Calculated properties

When a (010)-oriented surface of Pd5Al3 in Pbam (terminated by Pd over Al) is calculated with DFT-r2SCAN, the vacuum work function is 4.38 eV.
When N on Se's site in K2AgAs3Se6 in P21/c (site 4e at 0.22 0.09 0.92, in the growth that favours it most) is calculated with r2SCAN+rVV10 with HSE06 band edges, the formation energy at the VBM for charge state +1 is 3.15 eV, the formation energy at the VBM for charge state 0 is 2.81 eV and the formation energy at the VBM for charge state -1 is 3.42 eV.
We ran DFT-r2SCAN on a (0001)-oriented surface of Ba4Mn3ScO12 in R-3m (terminated by half a layer of Sc over 3 O) and found that its direction-averaged surface stress (tensile positive) is -0.4 N/m.
When the dilute limit of Si doping in L10 FePd is calculated with DFT-r2SCAN (remark: it replaces Fe), the heat of solution ΔH_sol at the solubility limit is 0.71 eV and the misfit volume ΔV is 0.5 Å³ per solute atom.
When Sr2PtCu in R3m is calculated with r2SCAN+rVV10, the Pt–Cu nearest-neighbor distance is 2.51 Å, the Sr–Cu nearest-neighbor distance is 3.16 Å and the Sr–Pt nearest-neighbor distance is 3.16 Å.
We ran PBE0 on a Sc_Hf-Ta_Hf pair in polar orthorhombic HfO2 in Pca21 and found that its Eb (positive means attraction) for (Sc_Hf–Ta_Hf)⁺¹ from Sc_Hf⁰ + Ta_Hf⁺¹ is 0.10 eV, its Eb (positive means attraction) for (Sc_Hf–Ta_Hf)⁰ from Sc_Hf⁻¹ + Ta_Hf⁺¹ is 0.25 eV, its Eb (positive means attraction) for (Sc_Hf–Ta_Hf)⁻¹ from Sc_Hf⁻¹ + Ta_Hf⁰ is 0.08 eV and its Eb (positive means attraction) for (Sc_Hf–Ta_Hf)⁻² from Sc_Hf⁻¹ + Ta_Hf⁻¹ is -0.14 eV.
When a (010)-oriented surface of Si2NCl5 in P21/c (terminated by Cl over Cl and Cl, from the bulk band edges) is calculated with DFT-HSE06, the E_vac − E_CBM is 1.61 eV.
When a (10-14)-oriented surface of calcite-type AlBO3 (terminated by O over AlBO) is calculated with DFT-r2SCAN, the filled surface-state level above Ev is 0.53 eV, the depth of empty surface states below the conduction band minimum is 0.42 eV and the direction-averaged surface stress (tensile positive) is 2.7 N/m.
When a (101)-oriented surface of TaCo4Ga3 in I4/mmm (terminated by half a layer of Ga over Co, Ga, Co and Ta) is calculated with DFT-r2SCAN, the vertical relaxation of surface gallium (negative towards the centre of the slab) is -0.19 Å.
We ran r2SCAN+U on a (010)-oriented surface of Y2MnCrO6 in P21/c (terminated by 2 O over Y, pattern: 1 of 2 that end so) and found that its E_surf is 1.40 J/m^2.
When a (01-4)-oriented surface of NbSbF10 in P-1 (terminated by 4 F (out of 7 F) over 3 F (out of 7 F) and Nb2Sb2F6) is calculated with r2SCAN+rVV10, the computed band gap energy at the crystal face is 4.55 eV.
We ran r2SCAN+rVV10 on a (001)-oriented surface of β-ReCl4 in P2/c (terminated by Cl over Cl and Cl, from the bulk band edges) and found that its ionization potential (IP) is 6.93 eV.
We ran r2SCAN with HSE06 band edges on Al_Cu in Cu2AlBS4 in I-4 (2a site (0, 0, 0), most favorable growth conditions for the defect) (remark: further charges may be stable) and found that its formation energy at the VBM for charge state +2 is 0.25 eV, its formation energy at the VBM for charge state +1 is 2.35 eV, its formation energy at the VBM for charge state 0 is 3.97 eV, its formation energy at the VBM for charge state -1 is 6.75 eV, its formation energy at the VBM for charge state -2 is 9.50 eV and its formation energy at the VBM for charge state -3 is 13.43 eV.
We ran r2SCAN+rVV10 on RbK(NH2)2 in Pm and found that its exfoliation energy normalised by in-plane area is 19.9 meV/Å^2, its E_exf is 44 meV/atom, its ΔV_vac across the monolayer is 0.11 eV, its layer thickness z_max − z_min from atomic coordinates is 4.64 Å and its interlayer distance in the bulk crystal is 6.20 Å.
When niobium vacancy hopping in A15 Nb3Ge in Pm-3n (path: the easiest) is calculated with r2SCAN on a learned potential's paths, the migration barrier is 0.58 eV.
We ran r2SCAN+rVV10 on a (011)-oriented surface of Pr4N2Te3 in Pnma (terminated by Te over Pr) (remark: 4f levels left out) and found that its direction-averaged surface stress (tensile positive) is -0.1 N/m.